Calculated properties

r2SCAN predicts that Cs₃YSb₂ (No. 72) has a D_calc of 3.95 g/cm^3, an energy relative to competing phases of -16 meV per atom and a cohesive energy of the solid of 2.71 eV atom⁻¹.